We ran r²SCAN molecular dynamics on the recoil ejection of HfCl2 from the surface of amorphous HfO2 with 6.7 OH per nm², then modified (added HCl: 5.0 per nm²) (7.127 eV kick of the HfCl2 group as a whole away from the surface along its normal, attached through 4 Hf-O and 1 Hf-Cl bonds, Hf 1.85 Å below the topmost atom, 1.19 nm² cell at 0 K, one trajectory) (remark: may be off, as the trajectory didn't conserve energy well; a learned potential made the glass) and found that its potential energy gain after 23.8 fs is 1.45 eV, its potential energy gain after 52.3 fs is 3.25 eV, its potential energy gain after 94.3 fs is 4.65 eV, its potential energy gain after 158.8 fs is 5.11 eV, its potential energy gain after 229.3 fs is 5.12 eV and its potential energy gain after 307.3 fs is 4.82 eV.